Calculated properties

Crystal  System  Functional  Remark  Result
gaseous B(OH)  name: hydroxoboron  binary-encounter-Bethe (BEB) theory on Hartree-Fock orbitals with an ωB97M-V threshold  not checked against measurements  electron-impact ionisation rate coefficient for Maxwellian electrons at kT = 2 eV 1.3e-16 m³/s; electron-impact ionisation rate coefficient for Maxwellian electrons at kT = 3 eV 9.6e-16 m³/s; electron-impact ionisation rate coefficient for Maxwellian electrons at kT = 5 eV 5.5e-15 m³/s; electron-impact ionisation rate coefficient for Maxwellian electrons at kT = 10 eV 2.6e-14 m³/s
dimer-reconstructed Si(100)-(2×1) surface with each dimer atom capped by one F  etch step F(g) → F (on its neighbour Si), with the surface's Si-Si parted (the first reaction of F• near the Si-Si back bond of (*Si)2(*SiF)SiF), simulation cell with a 1.18 nm² cross-section parallel to the surface  r²SCAN+rVV10  -  ZPVE correction to ΔE_rxn (product relative to separated reactants) 0.05 eV
deprotonation of C₃H₅N₂⁺ to C₃H₄N₂ and H⁺ in aqueous solution  ligand, in any protonation state: imidazole  ωB97M-V/SMD//B3LYP-D4 with no outer waters and a literature proton hydration energy  this method missed its lab check; the method's mean absolute error on like measurements is 3.0 log units  −log K_a at 25 °C 4.2; Δ_rG° at 25 °C 24.1 kJ/mol
silyl-transfer reaction AlH(CH₃)₂ + Si₂Cl₆ → AlH(SiCl₃)(CH₃) + SiCl₃CH₃ in the gas phase  -  PW6B95-D3(BJ)//ωB97X-D3(BJ)  not checked against measurements  enthalpy of activation at 298 K (singlet pathway, from separated reactants) 74.3 kJ/mol